According to HSE06, a vacant O site in ferroelectric orthorhombic HfO2 (charge +1, spin 1/2, on the O site with 3 Hf at a mean 2.10 Å, about C1 symmetry, nucleus: O with 4 Hf at 2.09 to 2.34 Å, 4.49 Å from the atom with the most spin) (remark: the electron may be partly the host's own) has an oxygen-17 hyperfine interaction tensor eigenvalue closest to zero of -9.22 MHz, a ¹⁷O A-tensor eigenvalue of intermediate magnitude of -9.34 MHz, a ¹⁷O HFC principal value A_ii (greatest in magnitude) of -21.5 MHz and a core-polarization contribution to the ¹⁷O isotropic hyperfine coupling constant of 2.72 MHz.
At the HSE06 level, Cu incorporated on the Si sublattice in α-quartz SiO2 in P3221 (charge 0, spin 3/2, about C2 symmetry, nucleus: O with 1 Si at 1.63 Å and 1 Cu at 1.79 Å, 1.79 Å from the atom with the most spin, mean of 2 alike) shows an oxygen-17 hyperfine interaction tensor eigenvalue closest to zero of 2.89 MHz, a ¹⁷O A-tensor eigenvalue of intermediate magnitude of -5.24 MHz, a ¹⁷O HFC principal value A_ii (greatest in magnitude) of -50.7 MHz and a core-polarization contribution to the ¹⁷O isotropic hyperfine coupling constant of 19.9 MHz.
At the HSE06 level, a vacant Al site in sapphire (Al2O3) (charge -2, spin 1/2, about C1 symmetry, nucleus: O with 3 Al at 1.77 to 1.84 Å, 2.7 Å from the atom with the most spin) shows an oxygen-17 hyperfine interaction tensor eigenvalue closest to zero of 0.03 MHz, a ¹⁷O A-tensor eigenvalue of intermediate magnitude of 0.08 MHz, a ¹⁷O HFC principal value A_ii (greatest in magnitude) of -13.7 MHz and a core-polarization contribution to the ¹⁷O isotropic hyperfine coupling constant of 3.48 MHz.